{"compound": "Ba2AgO2Cl", "space_group": "P6_3/mmc, No. 194", "method": "r2SCAN+rVV10", "average volume per atom [Å³ per atom]": 26}
{"compound": "ZrMnGe", "space_group": "Pnma, No. 62", "method": "r2SCAN", "maximum on-site magnetic moment [μB]": 3.46, "magnetization [T]": 0.00, "abs(P(E_F)) [%]": 0.0, "energy change from FM to the most stable non-FM ordering [meV per magnetic atom]": -47}
{"compound": "Ta3Mo3N4", "space_group": "P4mm, No. 99", "method": "r2SCAN", "average volume per atom [Å³ per atom]": 12}
{"compound": "TlPt2S3", "space_group": "P-3m1, No. 164", "method": "GW (G0W0 from r2SCAN)", "calculated band gap [eV]": 1.3}
{"compound": "Cs2Hg2InPb", "space_group": "C2/m, No. 12", "method": "r2SCAN", "average volume per atom [Å³ per atom]": 36}
{"compound": "Li6GaSi", "space_group": "Cm", "method": "derived from the RPA on formation and cohesion (on PBEsol's orbitals)", "RPA-calculated energy of formation per atom of lithium [eV]": -0.32}
{"compound": "NbTe2Cl5", "space_group": "P-1, No. 2", "method": "r2SCAN+rVV10", "theoretical density [g cm⁻³]": 3.87, "energy above the convex hull of competing phases [meV/atom]": 55, "energy of cohesion [eV per atom]": 3.42}
{"compound": "Cs2NiH4", "space_group": "I4/mmm, No. 139", "method": "HSE06", "calculated lowest direct bandgap [eV]": 2.87}
{"compound": "FeRuBr6", "space_group": "C2/m, No. 12", "method": "PBE+U", "ΔE_f [eV per atom]": -0.4}
{"compound": "TlGeBr3", "space_group": "Pnma, No. 62", "method": "r2SCAN+rVV10", "average volume per atom [Å³ per atom]": 31}
{"compound": "Rh2CrSb", "space_group": "I4/mmm, No. 139", "method": "PBE", "maximum on-site magnetic moment [μB]": 3.02, "magnetization [T]": 0.00, "abs(P(E_F)) [%]": 0.0, "energy change from FM to the most stable non-FM ordering [meV per magnetic atom]": -157}
{"compound": "NaLiBeO2", "space_group": "Pbcm", "method": "r2SCAN+rVV10", "theoretical density [g cm⁻³]": 2.24, "energy above the convex hull of competing phases [meV/atom]": 64, "energy of cohesion [eV per atom]": 4.66}
{"compound": "Cs2LiSbS4", "space_group": "I-42m, No. 121", "method": "r2SCAN+rVV10", "net magnetization [μB/atom]": 0.0}
{"compound": "Mn2RuP2", "space_group": "P4_2/nmc, No. 137", "method": "r2SCAN", "maximum on-site magnetic moment [μB]": 2.87, "magnetization [T]": 1.04, "abs(P(E_F)) [%]": 49, "energy change from FM to the most stable non-FM ordering [meV per magnetic atom]": 48}
{"compound": "Cu2WCl6", "space_group": "P2_1/c, No. 14", "method": "r2SCAN", "maximum on-site magnetic moment [μB]": 1.19, "magnetization [T]": 0.00, "energy change from FM to the most stable non-FM ordering [meV per magnetic atom]": -15}
{"compound": "Sc2Ga2Te5", "space_group": "P3m1, No. 156", "method": "r2SCAN+D4", "ΔE_f [eV per atom]": -1.0}